Simulation summary

tetragonal-phase MoSi$_{2}$(110) / TiN(111) (Ti-terminated) coincidence interface containing interstitial C, areal solute density 1/0.71 nm⁻², commensurate 4:9 surface cells, θ = 0.1°, ε(TiN) = 0.9%, 0.6% by RPBE (remark: not checked against measurements; an idealized interface, with no sites tried inside the TiN) => segregation energy at the most stable site, relative to an interstitial site in bulk MoSi$_{2}$ (negative = favourable) -3.34 eV
interstitial C at the coincidence interface of tetragonal MoSi2(110) with Ru(0001), most stable interstitial site, one solute atom per 1.24 nm², matched at 7:19 surface cells, rotated by 4.2°, Ru strained by 1.6% and 1.3% by DFT-r2SCAN (remark: not checked against measurements; an idealized interface, with no sites tried inside the Ru) => segregation energy referenced to an interstitial site in bulk MoSi$_{2}$ (negative values favor segregation) -3.63 eV
interstitial N at the metastable form of the coincidence interface of tetragonal MoSi2(110) with O-terminated α-quartz SiO2(0001), areal solute density 1/1.59 nm⁻², commensurate 9:7 surface cells, θ = 19°, ε(SiO$_{2}$) = 4.4%, 4% by RPBE (remark: not checked against measurements; an idealized interface, with no sites tried inside the SiO2; the partner has distorted; the clean interface may be only metastable) => segregation energy at the most stable site, relative to an interstitial site in bulk MoSi$_{2}$ (negative = favourable) -3.90 eV
interstitial N at the coincidence interface of tetragonal MoSi2(110) with N-terminated WC-type TaN(0001), areal solute density 1/0.71 nm⁻², commensurate 4:9 surface cells, θ = 0.1°, ε(TaN) = 2.8%, 2.5% by DFT-r2SCAN (remark: not checked against measurements; an idealized interface, with no sites tried inside the TaN) => segregation energy at the most stable site, relative to an interstitial site in bulk MoSi$_{2}$ (negative = favourable) -3.67 eV
interstitial N at the coincidence interface of tetragonal MoSi2(110) with β-Si3N4(0001), areal solute density 1/0.53 nm⁻², commensurate 3:1 surface cells, θ = 29.9°, ε(Si$_{3}$N$_{4}$) = 3.1%, 2.8% by RPBE (remark: not checked against measurements; an idealized interface, with no sites tried inside the Si3N4) => segregation energy at the most stable site, relative to an interstitial site in bulk MoSi$_{2}$ (negative = favourable) -3.20 eV
interstitial O at the coincidence interface of tetragonal MoSi2(110) with bcc Ta(110), 1 solute per 1.06 nm², 3:7 surface unit cell match, twist angle 24.7°, Ta strain 1.4% and -3.1% by DFT-r2SCAN (remark: not checked against measurements; an idealized interface, with no sites tried inside the Ta) => segregation energy at the most stable site, relative to an interstitial site in bulk MoSi$_{2}$ (negative = favourable) -5.12 eV
C11b-MoSi$_{2}$ (112)[1$\bar{1}$0] STGB with interstitial N, one impurity atom per 0.82 nm² by DFT-r2SCAN (remark: not checked against measurements) => segregation energy at the most stable site, relative to an interstitial site in bulk MoSi$_{2}$ (negative = favourable) -1.57 eV
interstitial O at the coincidence interface of tetragonal MoSi2(110) with two sheets of graphene, most stable interstitial site, one solute atom per 0.71 nm², matched at 4:13 surface cells, rotated by 13.9°, graphene strained by 2.1% and 1.8% by r²SCAN+rVV10 (remark: not checked against measurements; an idealized interface, with no sites tried inside the graphene) => segregation energy referenced to an interstitial site in bulk MoSi$_{2}$ (negative values favor segregation) -4.46 eV
interstitial H at the coincidence interface of tetragonal MoSi2(110) with Ti(0001), 1 solute per 0.71 nm², 4:9 surface unit cell match, twist angle 0.1°, Ti strain 2.8% and 2.5% by DFT-r2SCAN (remark: not checked against measurements; an idealized interface, with no sites tried inside the Ti) => segregation energy at the most stable site, relative to an interstitial site in bulk MoSi$_{2}$ (negative = favourable) -1.94 eV
H in an interstitial site at the coincidence boundary between MoSi$_{2}$(110) (tetragonal) and SiC(111) (3C polytype, Si-terminated), areal solute density 1/0.71 nm⁻², commensurate 4:9 surface cells, θ = 0.1°, ε(SiC) = -2%, -2.3% by DFT-PBEsol (remark: not checked against measurements; an idealized interface, with no sites tried inside the SiC) => segregation energy at the most stable site, relative to an interstitial site in bulk MoSi$_{2}$ (negative = favourable) -1.21 eV